Calculated properties

| Compound | System | Functional | Remark | Result |
|---|---|---|---|---|
| (01-12) surface of α-AlF3 at its pentacoordinate site | reaction Al* + F* + CH3SH(g) → Al(SCH3)* + HF(g) at a top Al atom (originally bonded to 5 F), surface unit cell of 1.92 nm² | HSE06-D3(BJ)//r²SCAN+rVV10 | not checked against measurements | ligand-uptake reaction energy 0.61 eV |
| gas-phase reaction e + MoHCl → MoCl + H⁺ + 2e | - | B2GP-PLYP-D3(BJ)//ωB97X-D3(BJ) | not checked against measurements | thermochemical threshold E_th(0 K) 15.98 eV |
| amorphous phase of In-Ga-Zn-O with 1:2:1 cation stoichiometry | Ga atom (bonded to 4 O; 3.41 Å from the defect) at interstitial H (charge -1; as a hydroxyl; nearest metals Zn at 2.4 Å, Ga at 2.5 Å, Zn at 2.6 Å, Ga at 2.7 Å and Zn at 2.7 Å) | HSE06 on r²SCAN geometries | such values missed their lab check; a learned potential made the glass; it may ionize in a larger cell; metals trap two of the electrons, and in HSE06 such forms are almost never as stable as charge +1 | ⁷¹Ga QCC (C_Q) 22.4 MHz |
| reaction in water in which HF, acting with acetic acid, cleaves the Si–O bond of a SiF3-OSi(OH)3 cluster used to model SiO2 | 3 additional explicit water molecules, 1 M preassociated etchant, associative pathway | r²SCAN-D4/SMD//B3LYP-D4 | this method missed its lab check | Gibbs free energy of activation ΔG‡ at 25 °C for the greatest climb from the reactants or any previously reached minimum 19.4 kJ/mol; log10 of the reaction rate per bond in 1/s from the Eyring equation at 25 °C with the preassociated etchant complex at 1 M 9.4 |
| Se adatom on free-standing monolayer h-BN | - | r²SCAN+rVV10 + spin-orbit coupling | such values missed their lab check | charge-state transition level (0/-) referenced to the VBM 3.13 eV; (0/-1) transition level referenced to vacuum -2.91 eV |
| gas-phase reaction InEt2 → InEt + Et | - | a collision-limit estimate on CCSD(T)//PBE0-D3(BJ) | not checked against measurements | log10(k∞,max/s⁻¹) at 200 °C 9.3; log10(k∞,max/s⁻¹) at 300 °C 10.9; log10(k∞,max/s⁻¹) at 400 °C 12.1 |
| OH-terminated α-cristobalite SiO2(101) (4.9 single silanols/nm²) | etch step (*NH)(*O)2SiF + H(g) → (*O)2SiHF + *NH• (H• breaking the Si-N back bond, from the Si side; NH in place of one of the site's O neighbours), surface unit cell of 1.63 nm² | ωB97M-V//r²SCAN+rVV10 with a CCSD(T) cluster correction | not checked against measurements | binding energy of the reactant on the surface before reaction (negative if bound) -0.01 eV |
| metal–ferroelectric–metal stack (P4mm PbTiO3 (001) film, NiAl (001) electrodes with Ni termination, short-circuited) | t_FE = 17 cation layers, PbO-terminated, NiAl (CsCl type) strained to the FE lattice, sharp interfaces, single domain | r²SCAN+rVV10 | not checked against measurements | second in-plane principal strain ε_2 of the electrode lattice-matched to the film (tension positive) -4.0 %; principal strain ε_max of the electrode constrained to the film lattice (negative if compressive) -4.0 % |